First-principles data

PET-OMAD-S (machine-learned potential) gives orthorhombic In4NPAs2 (#25) a shear modulus (Hill average) of 30.02 GPa, a Young's modulus (Hill average) of 78.37 GPa, a Poisson's ratio (Hill average) of 0.305, a Vickers hardness (empirical estimate) of 4.533 GPa, a longitudinal speed of sound in a polycrystal of 4.337 km/s and a transverse speed of sound in a polycrystal of 2.296 km/s.
PET-OMat-S (machine-learned potential) gives orthorhombic Re6Fe6Al3Ga (#42) a shear modulus (Hill average) of 70.99 GPa, a Young's modulus (Hill average) of 189.6 GPa, a highest zone-centre vibration of the computed cell of 389.1 cm⁻¹, a Poisson's ratio (Hill average) of 0.335, a longitudinal speed of sound in a polycrystal of 4.816 km/s and a transverse speed of sound in a polycrystal of 2.397 km/s.
DFT-PBEsol predicts that Sr2Cu2Zn (Immm) (remark: doubtful: it relaxed to a cell whose proportions differ from the given one's by over 8%) has a shear modulus (Hill average) of 15.87 GPa, a Young's modulus (Hill average) of 40.61 GPa, a Poisson's ratio (Hill average) of 0.279, a longitudinal speed of sound in a polycrystal of 3.155 km/s, a transverse speed of sound in a polycrystal of 1.746 km/s and an elastic Debye temperature of 202.3 K.
In experiments on HgS (cinnabar, P3121), the longitudinal speed of sound is 2.4 km/s and the transverse speed of sound is 1.27 km/s. In experiments on HgS (phase not stated), the Debye temperature is 152 K (calorimetric, extrapolated to 0 K). Stillinger-Weber (force field) gives orthorhombic HgS (#36) a shear modulus (Hill average) of 24.23 GPa, a Young's modulus (Hill average) of 65.04 GPa, a Poisson's ratio (Hill average) of 0.342, a longitudinal speed of sound in a polycrystal of 3.623 km/s, a transverse speed of sound in a polycrystal of 1.775 km/s and an elastic Debye temperature of 202.7 K.
MACE-MPA-0 (machine-learned potential) predicts that tetragonal Hf3RuZn2 (#123) has a shear modulus (Hill average) of 54.60 GPa, a Young's modulus (Hill average) of 144.0 GPa, an elastic constant C11 of 188.0 GPa, an elastic constant C12 of 117.8 GPa, an elastic constant C13 of 102.3 GPa and an elastic constant C33 of 172.3 GPa.
SevenNet-0 (machine-learned potential) predicts that orthorhombic Sr2MgSb2 (#36) has a shear modulus (Hill average) of 12.25 GPa, a Young's modulus (Hill average) of 32.39 GPa, a Poisson's ratio (Hill average) of 0.323, a longitudinal speed of sound in a polycrystal of 3.318 km/s, a transverse speed of sound in a polycrystal of 1.698 km/s and an elastic Debye temperature of 173.7 K.
DFT-PBEsol gives rhombohedral HgAsP (#160) a shear modulus (Hill average) of 13.65 GPa, a Young's modulus (Hill average) of 35.25 GPa, an elastic constant C11 of 93.18 GPa, an elastic constant C12 of 21.76 GPa, an elastic constant C13 of 13.59 GPa and an elastic constant C33 of 24.18 GPa.
PET-OMAD-S (machine-learned potential) predicts that rhombohedral In3Ga2AlN6 (#146) has a shear modulus (Hill average) of 68.52 GPa, a Young's modulus (Hill average) of 179.0 GPa, an elastic constant C11 of 245.6 GPa, an elastic constant C12 of 112.5 GPa, an elastic constant C13 of 91.38 GPa and an elastic constant C33 of 308.3 GPa.